Crystal & Space group & Case & Method & Remark & ΔE_sub [eV] \\
\hline
tin ditelluride & P63mc & substitutional Sb impurity at the Te site (site 1 of 2), 1/16 substitution & rVV10 & - & -0.1 \\
NbCrPt6 & P4/mmm & V substituting for Cr, 1 in 4 & DFT (PBEsol) & - & -0.7 \\
BaPdCl4 & Pbcn & Ga substituting for Pd, 1 in 4 & MS-PBEl & doubtful: it includes the strain energy of another functional's geometry & -0.1 \\
ScTa2Al4 & I4/mmm & substitutional Hf impurity at the Sc site, 1/4 substitution & r2SCAN-L & doubtful: it includes the strain energy of another functional's geometry & 0.2 \\
ScPdIn2 & C2/m & Sn substituting for In (12-fold site), 1 in 16 & DFT (PBEsol) & - & -0.1 \\
Ti5Sn3 & P63/mcm & substitutional Fe impurity at the Sn site, 1/12 substitution & r2SCAN meta-GGA & - & 1.7 \\
Ge2As2Te5 & P-3m1 & Sb substituting for Ge, 1 in 8 & DFT-LDA & doubtful: it includes the strain energy of another functional's geometry & 0.5 \\
Ba4O3 & P-43m & substitutional Cs impurity at the Ba site, 1/16 substitution & DFT-LDA & doubtful: it includes the strain energy of another functional's geometry & 1.2 \\
PtAuGa2 & P-3m1 & substitutional Pd impurity at the Au site, 1/9 substitution & DFT (PBEsol) & - & -0.7 \\
Nb3Rh & Pm-3n & substitutional As impurity at the Rh site, 1/8 substitution & OFR2 & doubtful: it includes the strain energy of another functional's geometry & -0.3 \\
Sc2WBiO8 & Cmmm & S substituting for O (next to 2 Sc and 1 W), 1 in 16 & mBEEF & doubtful: it includes the strain energy of another functional's geometry & 4.2 \\
InGa2Sb3 & C2 & substitutional Al impurity at the In site, 1/6 substitution & PET-OMat-S (machine-learned potential) & doubtful & 0.2 \\